transition-state theory on optB88-vdW//r2SCAN+rVV10 gives MoO2Cl2 adsorbed on a full inhibitor layer of hexamethyldisilazane (bound by SiMe3(NHSiMe3) + H* → SiC3H9* + SiC3H11N; 2.8 per nm²), less one molecule per cell, on OH-terminated amorphous SiO2 (4.1 OH nm⁻²) (1.45 nm² cell) (remark: not checked against measurements; one patch of a glass that a learned potential made; the slab has a lower form; with estimated vibrations) a 250 °C rate constant for desorption as the intact molecule, as log10(k/s⁻¹) of 11.3, a 400 °C rate constant for desorption as the intact molecule, as log10(k/s⁻¹) of 12.5 and a 550 °C rate constant for desorption as the intact molecule, as log10(k/s⁻¹) of 13.2.